DFT results

formula; space group; system; method; remark; effective mass of electrons [m_0]
ordered AlTe0.25Se0.25S0.5; P3m1; -; optB88-vdW; -; 0.48
Hf2PbBaO6; P4/mmm; -2.4% biaxial strain in the (001) plane, other dimensions held; r²SCAN+SOC; -; 0.93
ordered In0.5Ga0.5Se; P3m1; +0.75% biaxial strain in the (0001) plane; PBE+D3(BJ); -; 0.07
AlScLa2O6; C2/m; +1.5% biaxial strain in the (100) plane; r2SCAN; -; 0.91
α-LiH2N; I-4; +2.25% shear strain between [001] and [110]; PBEsol; -; 0.55
ordered Hf0.5Zr0.25Ti0.25O2; P-42m; +1.2% biaxial strain in the (001) plane; PW91; doubtful; 2.57
berlinite (AlPO4); -; -1.5% uniaxial strain along [11-20]; LDA; -; 0.51
Y2InGaO6; R3; at 8 GPa; r2SCAN; -; 0.38